| crystal | system | method | remark | distance of closest approach at 1000 eV [Å] | distance of closest approach at 3000 eV [Å] |
|---|---|---|---|---|---|
| Na–Mg pair (neutral atoms, isolated) | lowest state found, impact parameter b = 0, vs. E_cm | scalar-relativistic r2SCAN | not checked against measurements | 0.3364 | 0.2037 |